Calculated properties

Task: estimate the r2SCAN result for BaIr2As2 (C2/c, No. 15).
Answer: Fermi-level density of states g(E_F) in the presence of SOC 0.29 per eV per atom

Task: estimate the r2SCAN result for Gd2Ni2Sn (Cmmm, No. 65).
Answer: Fermi-level density of states g(E_F) in the presence of SOC 0.67 per eV per atom

Task: estimate the r2SCAN+U result for Mn2Pt2O7 (Fd-3m, No. 227).
Answer: Fermi-level density of states g(E_F) in the presence of SOC 0.29 per eV per atom

Task: estimate the r2SCAN result for Ce6Ru2Hg (C2/m).
Answer: Fermi-level density of states g(E_F) in the presence of SOC 1.64 per eV per atom

Q: What does r2SCAN give for La3PdAu2Hg2In (Amm2)?
A: The Fermi-level density of states g(E_F) in the presence of SOC is 0.65 per eV per atom.

Task: estimate the r2SCAN+rVV10 result for Ca2AcSnN (P4/mmm, No. 123).
Answer: Fermi-level density of states g(E_F) in the presence of SOC 0.02 per eV per atom

Q: What does r2SCAN give for Ca2CoRh2Ir2B4 (Fmmm, No. 69)?
A: The Fermi-level density of states g(E_F) in the presence of SOC is 0.42 per eV per atom and the cohesive energy per atom with spin-orbit coupling (SOC) is 5.75 eV/atom.

Q: What does r2SCAN give for Hf6ZnIn (P4/mmm, No. 123)?
A: The Fermi-level density of states g(E_F) in the presence of SOC is 0.84 per eV per atom.

Q: What does r2SCAN give for SrAu2Sn2 (P21/m, No. 11)?
A: The Fermi-level density of states g(E_F) in the presence of SOC is 0.40 per eV per atom.

Task: estimate the r2SCAN result for PdInSn3 (C2/m).
Answer: Fermi-level density of states g(E_F) in the presence of SOC 0.29 per eV per atom

Task: estimate the r2SCAN result for Zr4C2BiS (P-6m2, No. 187).
Answer: Fermi-level density of states g(E_F) in the presence of SOC 0.31 per eV per atom

Q: What does r2SCAN give for Rb8Au5Cl (I-4)?
A: The Fermi-level density of states g(E_F) in the presence of SOC is 0.70 per eV per atom.

Q: What does r2SCAN give for CoIr3 (Imm2, No. 44)?
A: The Fermi-level density of states g(E_F) in the presence of SOC is 0.75 per eV per atom and the cohesive energy per atom with spin-orbit coupling (SOC) is 5.95 eV/atom.

Task: estimate the r2SCAN result for SrAgAu (Pnma, No. 62).
Answer: Fermi-level density of states g(E_F) in the presence of SOC 0.31 per eV per atom

Q: What does r2SCAN give for CaCu9Sn4 (I4/mcm, No. 140)?
A: The Fermi-level density of states g(E_F) in the presence of SOC is 0.19 per eV per atom.

Task: estimate the r2SCAN result for MoPt6In (P4/mmm, No. 123).
Answer: Fermi-level density of states g(E_F) in the presence of SOC 0.51 per eV per atom

Q: What does r2SCAN give for Hf2Pd2Al (P4/mbm)?
A: The Fermi-level density of states g(E_F) in the presence of SOC is 0.52 per eV per atom.

Task: estimate the r2SCAN result for Cu15AuZn4 (P4/mmm, No. 123).
Answer: Fermi-level density of states g(E_F) in the presence of SOC 0.26 per eV per atom

Q: What does r2SCAN give for Hf4ZnAl (C2/m, No. 12)?
A: The Fermi-level density of states g(E_F) in the presence of SOC is 0.55 per eV per atom and the cohesive energy per atom with spin-orbit coupling (SOC) is 5.10 eV/atom.

Task: estimate the r2SCAN result for ScTaGe (P4/nmm, No. 129).
Answer: Fermi-level density of states g(E_F) in the presence of SOC 0.46 per eV per atom

Q: What does r2SCAN give for NiRh6Pt (C2/m)?
A: The Fermi-level density of states g(E_F) in the presence of SOC is 1.29 per eV per atom and the cohesive energy per atom with spin-orbit coupling (SOC) is 5.15 eV/atom.

Q: What does r2SCAN give for Ca6Ni2Sn (Immm)?
A: The Fermi-level density of states g(E_F) in the presence of SOC is 0.47 per eV per atom.

Q: What does r2SCAN give for Ba5Sn4 (C2/m, No. 12)?
A: The Fermi-level density of states g(E_F) in the presence of SOC is 0.19 per eV per atom.

Task: estimate the r2SCAN result for Tb3Ir4Ge13 (Pm-3n, No. 223).
Answer: Fermi-level density of states g(E_F) in the presence of SOC 0.33 per eV per atom